lead telluride (Pnma), in the TiTe lattice; HSE06; computed energy gap: 0.0 eV [lab value: unstrained PbTe (Fm-3m): band gap = 0.3 eV (298 K)]
Ir2CuAl (P4mm), in the Ag2CuAl lattice; LDA; computed energy gap: 0.0 eV
LaAg2Si2 (I4/mmm); LDA; computed energy gap: 0.0 eV
Pt3Au2Cu (P-3m1), under uniaxial strain of -1.5% in the [1-100] direction; r2SCAN; strain averaged over the two transverse directions: 0.547 %